Task: estimate the rigid-ion Morse (force field) result for Sr2Zr3O8 (C2/m).
Answer: modulus of rigidity (Hill average) 39.69 GPa, E_Hill 105.1 GPa, isotropic Poisson ratio (VRH) 0.324, longitudinal sound velocity vl (polycrystalline) 5.733 km/s, transverse acoustic velocity vT in polycrystalline form 2.926 km/s and Debye temperature ΘD from the average sound velocity 388.2 K

Task: estimate the DFT (r2SCAN) result for Sc substituting for Mg in wolframite-type MgMoO4 (P2/c) (1 in 4).
Answer: M_tot per cell 1 μB and max. atomic spin moment ms 0.478 μB

Q: What does DD-r²SCANH give for Al7P3As4 (Cm)?
A: The calculated widest DOS gap near the Fermi level EF is 2.276 eV and the calculated HOMO-LUMO gap is 2.276 eV.

Q: What does DFT-PBEsol give for the (110) facet of Sr8RhAu2 (C2/m) (7.6 Å film)?
A: The near-Fermi-level density of states (DOS, window half-width ≈ 0.2 eV) is 0.589 states/eV per atom.

Q: What does PET-MAD-S 1.6 (machine-learned potential) give for Zr3Ga3Al (C2/m)?
A: The modulus of rigidity (Hill average) is 69.35 GPa, the E_Hill is 172.3 GPa, the isotropic Poisson ratio (VRH) is 0.242, the longitudinal sound velocity vl (polycrystalline) is 5.607 km/s, the transverse acoustic velocity vT in polycrystalline form is 3.270 km/s and the Debye temperature ΘD from the average sound velocity is 407.2 K.

Q: What does DFT (r2SCAN) give for the (110) facet of Gd2OS2 (P2_1/c) (10.6 Å film)?
A: The magnetic moment is 2.80 Bohr magnetons per atom.

Task: estimate the DFT-PBEsol result for the (100) facet of MgAg2GeSe4 (I-4) (14.8 Å film).
Answer: calculated smallest direct gap 1.020 eV

Task: estimate the r²SCAN+SOC result for BaCuAs (P2_13).
Answer: hole effective mass mh* harmonically averaged over directions 0.864 mₑ

Q: What does DFT (LDA) give for Ca2SnSiO6 (C2/m)?
A: The electron band mass is 0.40 mₑ.

Q: What does DFT (r2SCAN) give for an Y substitutional on La (YLa) in La3Pd2CuAl3 (P31m) (1 in 9) (remark: doubtful: it includes the strain energy of another functional's geometry)?
A: The substitutional energy is -0.16 eV.

Q: What does rVV10 give for ordered Ta0.75Nb0.25S2 (R-3m)?
A: The enthalpy of formation is -1.14 eV atom⁻¹.

Task: estimate the vdW-DF2 result for the (100) surface of VCr7 (I4/mmm) (10.0 Å film) (remark: doubtful: it includes the strain energy of another functional's geometry).
Answer: surface energy 2.69 J/m2

Task: estimate the hybrid DFT (HSE06) result for BaIrGe (P4/nmm).
Answer: calculated band gap 0.00 eV

Q: What does HSE03 give for a sheet of ordered In0.5Ga0.5S (Cm) (2 layers)?
A: The calculated smallest direct gap is 2.893 eV.

Task: estimate the DFT-PBEsol result for the (11-20) facet of Ti4SbN2S (P-6m2) (6.4 Å film).
Answer: near-Fermi-level density of states (DOS, window half-width ≈ 0.2 eV) 0.630 states/eV per atom

Q: What does DFT (r2SCAN) give for a neutral S vacancy (site 6 of 6) in Zn7S6Se (R3m) (42-atom cell)?
A: The mean outward relaxation of the nearest neighbours around the defect is -0.256 angstrom and the maximum atomic displacement in the host lattice is 0.521 angstrom.